{"compound": "omega-Ti", "system": "(10-11) surface, 20.5 Å film", "method": "PBEsol", "density of states within about 0.2 eV of the Fermi energy [states/eV per atom]": 1.205}
{"compound": "cubic MoV", "space_group": "Fd-3m", "system": "(110) surface, 17.2 Å film", "method": "v2-sregTM", "density of states within about 0.2 eV of the Fermi energy [states/eV per atom]": 0.940}
{"compound": "MgSc4Zr", "space_group": "P4/mmm", "method": "HSE06", "density of states within about 0.2 eV of the Fermi energy [states/eV per atom]": 1.102}
{"compound": "tetragonal ZnRh3Nb2", "space_group": "P4/mmm", "system": "(110) surface, 8.1 Å film", "method": "HSE06", "density of states within about 0.2 eV of the Fermi energy [states/eV per atom]": 0.635}
{"compound": "orthorhombic Al2GaCa", "space_group": "Pnma", "system": "(001) surface, 16.9 Å film", "method": "r2SCAN", "remark": "doubtful", "density of states within about 0.2 eV of the Fermi energy [states/eV per atom]": 0.324}
{"compound": "tetragonal GaZn2Sc3", "space_group": "P4/mmm", "method": "HSE06", "density of states within about 0.2 eV of the Fermi energy [states/eV per atom]": 0.512}
{"compound": "Ni3AgSn3", "space_group": "Cm", "method": "r²SCAN+rVV10", "density of states within about 0.2 eV of the Fermi energy [states/eV per atom]": 0.494}
{"compound": "SnTi3", "system": "film with its surfaces parallel to the (110) planes, about 10 Å thick", "method": "HSE06", "density of states within about 0.2 eV of the Fermi energy [states/eV per atom]": 0.609}
{"compound": "monoclinic PtSeTe", "space_group": "P21/m", "method": "OFR2", "density of states within about 0.2 eV of the Fermi energy [states/eV per atom]": 0.329}
{"compound": "tetragonal CaBa8", "space_group": "I4/mmm", "method": "HSE06", "density of states within about 0.2 eV of the Fermi energy [states/eV per atom]": 1.136}
{"compound": "In2Pd4La", "system": "film with its surfaces parallel to the (101) planes, about 9 Å thick (on the ordered crystal's own axes), with Ga for the outermost In", "method": "N12", "density of states within about 0.2 eV of the Fermi energy [states/eV per atom]": 0.437}
{"compound": "tetragonal Co2SrGeP", "space_group": "I4mm", "system": "(100) surface, 3.8 Å film", "method": "HSE06", "density of states within about 0.2 eV of the Fermi energy [states/eV per atom]": 0.431}